Simulation summary

α-cristobalite SiO2(101) slab bearing 4.9 single silanols (≡Si-OH) per square nanometer of surface, band of the antisymmetric C-H stretch of CH3 bonded to Al (4 modes per cell) at the reacting site after the step Hf-O-H* + AlMe3 → Hf-O-AlMe2* + CH4 (earlier: HfCl4 binds at O-H and loses Cl as HCl, then H2O replaces the grafted group's Cl with OH, releasing HCl (three times)), 1.6 nm² cell
functional: r2SCAN+rVV10
remark: the product may have lower forms
mean length of the bonds involved in the stretch: 1.096 Å
Cartesian interatomic force constant along the bond: 29.5 eV/Å²